AgO₃Pd (Cmmm, No. 65), Pd(Ag)⁰ (8-fold site), cell size N_atoms = 30
functional: PBEsol+DMFT
largest long-lived d-shell local moment in the paramagnetic state: 1.031 μB
maximum short-time (τ = 0) d-shell moment: 1.388 μB